Calculated properties

Calculations on a Cl atom (in Cl2HSi; bonded to Si; Cl-Si 2.11 Å) of reacted SiHCl3 (split into Cl2HSi (on O) and Cl (on In)) on clean bixbyite In₂O₃(111) surface (surface coverage 0.56 nm⁻²) with r2SCAN on r2SCAN+rVV10 geometries (remark: other products may be lower) yield an atoms-in-molecules (AIM) charge on Cl in the ground state of -0.76 e, a Bader charge on Cl in the core-hole state, including the charge of the hole of -0.01 e and a Bader electrons gained by the adsorbate upon core-hole creation (overestimates the charge transfer) of 0.15. Calculations on an In atom (bonded to 5 O and 1 H; to 6 O without the defect; 2.03 Å from the defect) at an O vacancy holding two H (charge +2; as one H on metal and a hydroxyl; the missing O was bonded to 3 In and 1 Zn; nearest metals Zn at 1.8 Å, In at 2.2 Å, In at 2.3 Å, In at 2.8 Å and In at 3.0 Å) in amorphous In-Zn oxide (In:Zn = 1:1) with r2SCAN (remark: not checked against measurements; a learned potential made the glass; without the cell's charged background, about 0.2 eV higher per unit of positive charge; with the core hole its sign may differ) yield an In 1s binding energy shift without final-state effects, relative to the In average in the defect-free film of 0.53 eV and a defect-induced initial-state shift in the In 1s binding energy of the same atom of 0.42 eV. With HSE06 ΔSCF on r2SCAN+rVV10 geometries, we obtain for a C atom (bonded to 3 H and Al; one of 2 alike) of intact adsorbed AlMe2(OiPr) on siloxane-terminated α-quartz SiO₂(0001) surface (surface coverage 0.70 nm⁻²) (remark: not checked against measurements) a C 1s core-level shift with respect to C bound to 3 H and Al in gaseous dimethylaluminum isopropoxide of -0.56 eV. Calculations on R3m InGaZnO₄ with 11.1% of the In atoms replaced by La (1.4×10²¹ cm⁻³) (non-SOC calculation, crystal with distinct Ga and Zn layers, ordered array of charge-neutral dopants, undoped lattice constants from r2SCAN) with TASK on r2SCAN geometries (remark: not checked against measurements) yield a theoretical energy gap of the pure host crystal of 2.672 eV and a theoretical E_LUMO − E_HOMO of the doped cell over the sampled k-points of 2.824 eV. With rev-vdW-DF2, we obtain for the reaction AlH3(N(CH3)3)* → AlH3* + N(CH3)3* on Al-terminated Al3Ti(110) precovered with 15.0 F per nm² (supercell area of 1.4 nm²) (remark: the surface itself rearranges; counts from the reactant's rearranged layer; may include a further rebuilding of the surface) a transition-state Al–N bond length for the bond being broken of 2.81 Å, an absolute value of the transition-state imaginary frequency, frozen slab of 134 cm⁻¹, a net charge on the adsorbate at the saddle point (Bader partitioning) of 0.12 e and a ZPE difference between transition state and initial state of -0.03 eV. Calculations on an O atom (bonded to 2 Hf at 2.00 to 2.09 Å and 1 Ti at 2.02 Å; 2.7 Å from the defect's centre; 2.0 Å into the monoclinic HfO2(010) from the electrode's outer plane) at an O vacancy (2.2 Å into the monoclinic HfO2(010) from the electrode's outer plane) in a stack of TiN(001)/monoclinic HfO₂(010)/TiN(001) capacitor with r2SCAN (remark: one small model of the interface; the stack has a lower, rebuilt form) yield an oxygen net charge from Bader partitioning of the ground-state density of -1.32 e and an increase in electron population on the core-hole atom from states within about 1 eV of the Fermi energy of 0.00. With PBEsol, we obtain for Si atom adsorption on the (111) surface of Cu (space group No. 225) (unreconstructed stepped (332) surface, 11.7 Å wide terraces, close-packed B steps with triangular microfacets, one Si at the terrace center every 7.6 Å parallel to the step, each bound to 3 terrace Cu) (remark: not checked against measurements) a relative energy ΔE with respect to the most favorable terrace site of 0.04 eV. Calculations on interstitial Ir in monoclinic HfO2 (space group P21/c) (charge +2, spin 1/2, about Ci symmetry, nucleus: O with 3 Hf at 2.04 to 2.12 Å, 4.99 Å from the atom with the most spin, mean of 2 alike) with HSE06 yield an isotropic hyperfine interaction with the oxygen-17 nucleus of -1.20 MHz, a ¹⁷O anisotropic hfi parameter (A∥ − a)/2 of -0.68 MHz, an electric quadrupole interaction constant eQV_zz/h of O-17 of -0.80 MHz, an asymmetry of the EFG tensor of 0.76, a spin density integrated over the atom's Voronoi cell of 0.004 electrons and an integrated p spin density inside the atomic PAW sphere of 0.003 electrons. With r2SCAN with HSE06 band edges, we obtain for interstitial Co in B-Nb2O5 (space group C2/c) (remark: a lower state may be missing; less sure for a partly filled d or f shell; an unsure finite-size correction; the carriers may be the host's own; a charge may not be stable; the host's gap is unsure) a (7+/5+) transition level above the valence band of 0.36 eV and a (7+/5+) transition level below the conduction band of 3.70 eV. With r2SCAN+rVV10, we obtain for the etch step F2(g) → 2 F (together on its neighbour Si), with the surface's Si-Si and Si-Ge parted, and Si-Ge formed (the first reaction of F2 near the Si-Si back bond of (*Ge)(*GeH)(*Si)SiH) on (100) surface of Si₀.₅Ge₀.₅ in the 2×1 reconstruction with one H at each end of every dimer (near the site: one Si that starts bonded to Si at 2.36, Si at 2.36, Si at 2.39 and Ge at 2.41 Å, 1.22 nm² cell) (remark: not checked against measurements; one random arrangement of the alloy) an energy change on forming the product from the separated reactants of -6.00 eV. With TASK, we obtain for an H interstitial defect near the SiO₂–GaN(11̄00) interface (0.1 Å inside a-SiO₂ from interface 1, coordinated by 1 O (q = +1) or 1 Si (q = -1)) (remark: one site in one model; shallow levels aren't counted; its depth differs with its charge) a thermodynamically stable charge state for EF at the GaN valence band maximum of 1 e and a q (EF at GaN CBM) of -1 e. With rev-vdW-DF2, we obtain for the surface reaction MoF₅_ad → MoF₄_ad + F_ad on Si-terminated MoSi₂(112) (tetragonal phase) in the presence of 6.5 coadsorbed Cl per nm² (supercell area of 1.24 nm²) (remark: this method missed its lab check on clean surfaces' barriers; the surface itself rearranges; the layer rearranges into a higher form than its reference, and a lower one may exist; may include a further rebuilding of the surface) an activation barrier relative to the adsorbed reactant of 0.46 eV and a transition-state level on the energy profile, with the gas-phase reactant as zero of -0.74 eV. With HSE06-D3(BJ)//r2SCAN+rVV10 with a ωB97M-V cluster correction, we obtain for the reaction N-H* + Al(NMe2)3 → N-Al(NMe2)2* + HNMe2 (first ligand exchange) on β-Si3N4(0001) with 6.0 NH2 and 6.0 NH per nm² (1.50 nm² cell) (remark: r2SCAN+rVV10 missed its lab check on barriers; the path ends above the lowest product, and the step's own rise may be far lower) an effective activation barrier E_eff (maximum height of any state above any preceding state, desorption included) of 1.56 eV. Calculations on the ligand transfer F* + HI → I* + HF, which hands I to a top Al atom (originally bonded to 5 F) on (112̄0) surface of α-AlF₃ (1.39 nm² supercell) with rev-vdW-DF2//r2SCAN+rVV10 (remark: r2SCAN+rVV10 missed its lab check on barriers) yield an intrinsic barrier from the adsorbed state of 0.45 eV, a relative energy of the transition state, with the separated reactants as zero of -0.05 eV and an energy barrier of the back reaction from the adsorbed products of 0.49 eV. With RPBE//rev-vdW-DF2, we obtain for AlCl3 adsorbed on Al/Sc-terminated Al3Sc(111) precovered with 2.5 (MeCp) per nm² (supercell area of 2.03 nm²) (remark: the same calculation in rev-vdW-DF2 missed its lab check on clean surfaces; the surface itself rearranges; the layer rearranges into a higher form than its reference, and a lower one may exist; an adsorbed state may be short-lived; it may split as it lands; may include a further rebuilding of the surface; the clean surface's cell may differ in width) a coverage-induced change in adsorption energy from the clean surface (positive if weaker) of 1.03 eV. Calculations on an ordered monolayer of the phosphonic acid C8H19O3P (R-PO(OH)2 → RPO3H* + ½ H2, R = octyl) on clean Re(0001) (1-molecule cell, 5.08 molecules/nm²) with r2SCAN+rVV10 on rev-vdW-DF2 geometries (remark: not checked against measurements) yield an energy change per molecule on reaction of the gas with the uncoated surface (negative if energy is released) of -3.19 eV and a bare-surface work function Φ0 of 5.17 eV. With r2SCAN molecular dynamics, we obtain for a knocked-on arsenic atom in aluminum arsenide AlAs (space group No. 216) (4-fold coordinated by Al, 144 atoms in the cell, 0 K, knock-on direction ≈3° from [1̄1̄1̄] and 3° from an outward bond vector, Al atom 2.5 Å ahead and 0.1 Å off that line, one run with recoil energy 11.9 eV) a number of surviving Al vacancies of 1, a number of surviving As vacancies of 0.00, a number of displaced atoms remaining (interstitial, off-site or antisite) of 1, a number of atoms relocated to another lattice site of their own species of 0.00 and a final PKA distance d_final from its starting site of 0.2 Å. Calculations on the reaction Zn-O + HF → Zn-F + H-O of one molecule with one Zn-O bond in vitreous Zn₂SiO₄ (one representative scissile bond (1.95 Å), attacked Zn centre bound to 4 O, leaving-group O bound to 1 Si and 2 Zn at 109° and 135° to the scissile bond) with PBE0-D3(BJ) on r2SCAN+rVV10 geometries (remark: a learned potential made the glass; the attacked bond doesn't fully break) yield a theoretical Γ-point band gap of the product supercell of 4.92 eV. Calculations on an O dangling bond (backed by one Si) with added H near the interface of SiO2 on Si0.5Ge0.5(001) strained to Si (depth in a-SiO₂ = 5.5 Å, relative to interface 1) with r2SCAN (remark: one site in one model; a lower structure may be missing; the same calculation in HSE06 missed its lab check) yield a final-minus-initial energy of the passivation reaction, exchanging atoms with molecular H₂, at EF = Ev + Eg/2 of Si₀.₅Ge₀.₅ of -1.93 eV. Calculations on the gas-phase dissociative ionization e⁻ + Co(acac)(C4H6) → Co(C4H6) + acac⁺ (rearranged) + 2 e⁻ (acac: acetylacetonato, ligand: butadiene) with B2GP-PLYP-D3(BJ)//ωB97X-D3(BJ) (remark: not checked against measurements; a ground state's spin is unsure) yield an Eth (thermochemical, 0 K) of 12.76 eV. With TASK, we obtain for an O vacancy with added N near the interface of amorphous Al2O3 on ZnO(11-20) (0.5 Å into the ZnO from interface 1) (remark: one site in one model; one charge is only metastable; the defect moves or rebonds away from this site; includes a wider rearrangement of the stack; an unsure charge correction; its depth differs with its charge; the same calculation in HSE06 missed its lab check) an Et − Ev (+5/+3), ZnO of -0.48 eV and an Et − Ev (+4/+3), ZnO of -1.03 eV. Calculations on the aqueous cleavage of the Si-O bond of SiF-O at a corner of the prism Si6O9, on the edge between its two triangles, whose other corners bear H (a cluster model of SiO2) by acid hydrolysis with H3O⁺ (plus 3 explicit H2O, etchant conc. 1 M, proceeding associatively) with ωB97M-V/C-PCM//B3LYP-D4 (remark: this method missed its lab check; a structure keeps a stray imaginary mode; probably too high, as the hydronium must stay beside the bond) yield an effective activation Gibbs energy at 25 °C (maximum rise above the lowest preceding minimum, reactants included) of 110.8 kJ/mol and a log₁₀(k_TST/s⁻¹) per bond (25 °C, [etchant] = 1 M) of -6.6. With ωB97M(2) with measured sublimation enthalpies and rev-vdW-DF2's formation energy of the solid, we obtain for the reaction 5 TiI4(g) + 23 SiCl4(g) + 16 H2(g) → Ti5Si3(s) + 20 SiCl3I(g) + 32 HCl(g) (remark: the same calculation in ωB97M-V missed its lab check) a reaction enthalpy at 298 K of 26.93 eV. Calculations on a single Au adatom on 1.5% biaxially tensile-strained Mo(110) with r2SCAN+rVV10 yield a shortest distance to an Mo atom at the most stable adsorption site of 2.68 Å, an adsorption height at the most stable site, measured from the clean surface's topmost atom of 2.06 Å, a q_Bader at the most stable adsorption site of -0.59 e and a magnitude of the adatom's Hirshfeld magnetic moment (spin only) at the lowest-energy site of 0.00 μB.